Simulation summary

Br-adsorbed Ir(111) (θ = 15.7 Br/nm², initially adsorbate-free surface), reaction 1/2 Br2(g) → Br(surface), 0.76 nm² slab cell / RPBE//r2SCAN+rVV10 (remark: r2SCAN+rVV10 missed its lab check; a rebuilt layer, which a real surface needn't reach) / mean ΔE_rxn from zero up to this coverage -0.44 eV / coverage-averaged reaction energy, 11.8 nm⁻² → this coverage 0.02 eV
homogeneous gas reaction SiH3N(CH3)2 + H → SiH3N(CH2)(CH3) + H2 (abstraction by H) / ωB97X-D3(BJ) / S(products) − S(reactants) at 298 K and 1 bar 27.9 J/(mol K) / ΣZPE(products) − ΣZPE(reactants) -10.2 kJ mol⁻¹